Simulation summary

rev-vdW-DF2 predicts that monoclinic ordered GeS0.5Se0.25Te0.25 [Pm] has a lattice parameter a of 4.450 Å, a b lattice parameter of 3.866 Å, a c of 10.95 Å, a mass density of 4.947 g cm⁻³, a nearest-neighbor distance averaged over all atoms of 2.506 Å and a β (conventional cell) of 90.19 deg. revTPSS predicts that monoclinic ordered Sn0.5Ge0.4Si0.1 [Cm] (+1% uniaxial strain along [010]) has a calculated bandgap of 0.00 eV. WC predicts that Co7PtPd6 [P4/mmm] (at 8 GPa) has a net magnetic moment μ of 1.08 Bohr magnetons per atom. PET-OMAD-S (machine-learned potential) gives trigonal TiMoCN [P3m1] (-2.4% biaxial strain in the (10-10) plane) a cell volume per atom of 9.7 Å³ per atom.